DFT results

crystal & system & theory & remark & result \\
\hline
hydrogen interstitial (H_i) in low-density amorphous InGaZnO$_{4}$, density 4.75 g/cc & sample #1, 168 atoms & HSE06 (relaxed in HSE06) + transition-state theory with r²SCAN prefactors & a learned potential made the glass; the activation energy is too high, to judge by measurements & log D (base 10, D in cm²/s) at 100 °C with E$_{F}$ pinned at the CBM and trapping in the -1 charge state -15.6 \\
interstitial H in amorphous In-Hf oxide (In:Hf = 5:1) & 155-atom sample no. 3 & DD-PBE0 + transition-state theory with r²SCAN prefactors & a learned potential made the glass; the activation energy is too high, to judge by measurements on In-Ga-Zn oxides & log₁₀ D$_{q}$ (cm² s⁻¹), q = +1, at 100 °C -16.9; log₁₀ D$_{q}$ (cm² s⁻¹), q = +1, at 200 °C -13.7; log₁₀ D$_{q}$ (cm² s⁻¹), q = +1, at 300 °C -11.5; log₁₀ D$_{q}$ (cm² s⁻¹), q = +1, at 400 °C -10.0 \\
H at an interstitial site in amorphous In-Ga-Zn oxide (In:Ga:Zn = 1:4:1 at. ratio) & sample #6, 174 atoms & r²SCAN + transition-state theory & a learned potential made the glass; the activation energy is too high, to judge by measurements & log D (base 10, D in cm²/s) at 100 °C with E$_{F}$ pinned at the CBM and trapping in the -1 charge state -18.9; log D (base 10, D in cm²/s) at 200 °C with E$_{F}$ pinned at the CBM and trapping in the -1 charge state -15.1; log D (base 10, D in cm²/s) at 300 °C with E$_{F}$ pinned at the CBM and trapping in the -1 charge state -12.6; log D (base 10, D in cm²/s) at 400 °C with E$_{F}$ pinned at the CBM and trapping in the -1 charge state -11.0 \\
H at an interstitial site in amorphous In-Ga-Zn oxide (In:Ga:Zn = 3:1:2 at. ratio) & sample #2, 168 atoms & HISS + transition-state theory with r²SCAN prefactors & a learned potential made the glass; the activation energy is too high, to judge by measurements & log₁₀ D$_{q}$ (cm² s⁻¹), q = +1, at 100 °C -19.9; log₁₀ D$_{q}$ (cm² s⁻¹), q = +1, at 200 °C -16.0; log₁₀ D$_{q}$ (cm² s⁻¹), q = +1, at 300 °C -13.4; log₁₀ D$_{q}$ (cm² s⁻¹), q = +1, at 400 °C -11.5 \\
H interstitial in amorphous In-Zn-O (In:Zn = 2:1) & sample #1, 168 atoms & HSE06 + transition-state theory with r²SCAN prefactors & a learned potential made the glass; the activation energy is too high, to judge by measurements & log₁₀ D$_{q}$ (cm² s⁻¹), q = +1, at 100 °C -17.5 \\
H interstitial in amorphous Ga-Zn-O (Ga:Zn = 1:2) & sample #1, 156 atoms & HISS + transition-state theory with r²SCAN prefactors & a learned potential made the glass; the activation energy is too high, to judge by measurements & log D (base 10, D in cm²/s) at 100 °C with E$_{F}$ pinned at the CBM and trapping in the -1 charge state -20.7; log D (base 10, D in cm²/s) at 200 °C with E$_{F}$ pinned at the CBM and trapping in the -1 charge state -16.4; log D (base 10, D in cm²/s) at 300 °C with E$_{F}$ pinned at the CBM and trapping in the -1 charge state -13.5; log D (base 10, D in cm²/s) at 400 °C with E$_{F}$ pinned at the CBM and trapping in the -1 charge state -11.6 \\
oxygen vacancy in amorphous indium–zinc oxide (In:Zn atomic ratio 1:2) & sample #5, 156 atoms & HSE06 (relaxed in HSE06) + transition-state theory with r²SCAN prefactors & a learned potential made the glass; not checked against measurements; corrected for the glass's own relaxation & log D (base 10, D in cm²/s) at 200 °C with E$_{F}$ pinned at the CBM and trapping in the 0 charge state -15.5; log D (base 10, D in cm²/s) at 400 °C with E$_{F}$ pinned at the CBM and trapping in the 0 charge state -10.9 \\
H interstitial in amorphous Sn-Zn-O (Sn:Zn = 1:2) & sample #4, 154 atoms & DD-PBE0 + transition-state theory with r²SCAN prefactors & a learned potential made the glass; the activation energy is too high, to judge by measurements on In-Ga-Zn oxides & log₁₀ D$_{q}$ (cm² s⁻¹), q = +1, at 100 °C -15.7; log₁₀ D$_{q}$ (cm² s⁻¹), q = +1, at 200 °C -12.8; log₁₀ D$_{q}$ (cm² s⁻¹), q = +1, at 300 °C -11.0; log₁₀ D$_{q}$ (cm² s⁻¹), q = +1, at 400 °C -9.7 \\